DFT results

(11-24)-oriented hexagonal HfCrB4 surface (P6/mmm, no. 191) by DFT-r2SCAN -> work function 4.4 eV
trigonal Er3RhZn2 (P-3m1, no. 164) by DFT-r2SCAN -> density 9.89 g/cm³, energy above competing phases 6 meV/atom, states at Fermi level 0.50 per eV per atom
Ag2SnSe2S (Cmc21) by Boltzmann equation in r2SCAN+rVV10 -> mean width of the phonons, as a share of their frequency, in r2SCAN with dispersion forces at 300 K 12.1 %
monoclinic Li3CrV4O8 (C2/m, no. 12) by r2SCAN+U (remark: the magnetic order is undecided) -> magnetic moment 0.0 μB per atom